Computed values

DFT-LDA predicts that a Zn substitutional on Hg (Zn_Hg) (site 1 of 3) in Hg5O4Br2 (Ibam, #72) (1 out of 20) (remark: doubtful: it includes the strain energy of another functional's geometry) has a ΔE_sub of -1.7 eV.
PET-OMAD-S (machine-learned potential) gives a Si substitutional on C (Si_C) in W2Cr2CN3 (P-6m2, #187) (1 out of 4) a ΔE_sub of 1.4 eV.
GAM gives a Re substitutional on Ta (Re_Ta) in rhombohedral Ba2BiTaO6 (1 out of 4) (remark: doubtful: it includes the strain energy of another functional's geometry) a ΔE_sub of 5.5 eV.
rev-vdW-DF2 gives a Pb substitutional on Sn (Pb_Sn) in HfSnTe4 (P3m1, #156) (1 out of 4) a ΔE_sub of 0.6 eV.
r2SCAN meta-GGA predicts that Zn substituting for Mn (4-fold site) in Mn5NiS8 (I-4m2) (1 in 10) (remark: doubtful) has a ΔE_sub of 0.4 eV.
DFT (PBEsol) gives a Sn substitutional on P (Sn_P) in Al8PAs6Sb (Pmm2, #25) (1 out of 4) a ΔE_sub of 2.3 eV.
DFT (PBEsol) gives Sb substituting for S in K2MoO2S2 (C2/c) (1 in 8) a ΔE_sub of 2.9 eV.
PET-OMAD-S (machine-learned potential) predicts that a Ta substitutional on Hf (Ta_Hf) (next to 2 S, 1 Se and 3 Te) in Hf3S2SeTe3 (Cm, #8) (1 out of 9) (remark: doubtful: it includes the strain energy of another functional's geometry) has a ΔE_sub of 1.8 eV.